Formula	Symmetry	System	Theory	Remark	Result	experiment
PbSnO$_{2}$	P4mm	-	HSE06@PBE	-	theoretical energy gap 1.2 eV	-
ZrTi3O8	P2	neutral O vacancy (site 1 of 4), 24-atom cell, from the pure elements	r2SCAN meta-GGA	-	formation enthalpy 6.0 eV	-
GeSi$_{2}$O$_{6}$	C2	neutral O-site vacancy (site 2 of 3), supercell of 36 atoms	HSE06 hybrid DFT	-	theoretical maximum gap around the Fermi energy 6.040 eV; theoretical energy gap between occupied and unoccupied states 6.040 eV	-
LaCu3Ni2	Cmmm	-	optB86b-vdW	-	density of states within about 0.4 eV of the Fermi energy 0.480 states/eV per atom; formation energy referenced to the P6/mmm phases of LaNi$_{5}$ and LaCu$_{5}$ -36.89 meV per atom	-
rock salt LaSb (001)	-	9.8 Å thick	DFT (PBE)	doubtful	density of states within about 0.2 eV of the Fermi energy 0.082 states/eV per atom	-
epsilon-TiH$_{2}$ (101)	-	7.6 Å thick	DFT (PBEsol)	-	surface energy σ 1.5 J/m^2	-
InGa4AlP6	P1	neutral Ga-on-P antisite (site 2 of 6), 24-atom cell	DFT (PBEsol)	-	cell spin magnetic moment 0.075 μ_B; maximum site-projected spin moment 0.012 μ_B	-
inverse spinel MgGa$_{2}$O$_{4}$	Imma	Sn on the Ga site (4-fold site), sublattice concentration 1/16	r2SCAN meta-GGA	-	energy of substitution 2.8 eV	-
zinc blende GaSb	F$\bar{4}$3m	-	DFT (PBE)	-	lattice parameter a 6.211 Å	a = 6.095 Å (diamond-like)
MnZrO$_{3}$	R3c	Fe on the Mn site, sublattice concentration 1/8	DFT (PBE)	-	lattice parameter a 5.396 Å; c lattice constant 14.54 Å; avg. dopant–NN distance (6 neighbors) 2.171 Å; volumetric strain based on volume per atom -0.433 %	-
Hf$_{4}$TiS$_{2}$Se$_{8}$	P3m1	neutral antisite Ti on the Hf sublattice (site 1 of 4), vs. pure elements, 45 atoms/cell	PET-OMAD-S (machine-learned potential)	doubtful: it includes the strain energy of another functional's geometry	formation enthalpy 0.7 eV	-
YCu$_{2}$Er	Fm$\bar{3}$m	-	DFT (PBEsol)	-	enthalpy of formation -0.2 eV per atom	-
dhcp Al (10$\bar{1}$0)	-	7.4 Å thick	r2SCAN meta-GGA	-	work function Φ 4.1 eV	Al (Fm-3m): work function 4.41 eV
CuNiSe$_{2}$	P3m1	-	DFT (PBEsol)	-	density of states within about 0.4 eV of the Fermi energy 0.540 states/eV per atom	-
CuIn2S4	I41/amd	Ge substituting for In, 1 in 8	DFT (PBEsol)	-	lattice parameter a 7.346 Å; c lattice constant 10.39 Å; avg. dopant–NN distance (6 neighbors) 2.454 Å; volumetric strain based on volume per atom -1.532 %	-
HfZr$_{2}$TiO$_{8}$	I$\bar{4}$	-	r2SCAN meta-GGA	-	theoretical maximum gap around the Fermi energy 3.863 eV; theoretical energy gap between occupied and unoccupied states 3.863 eV	-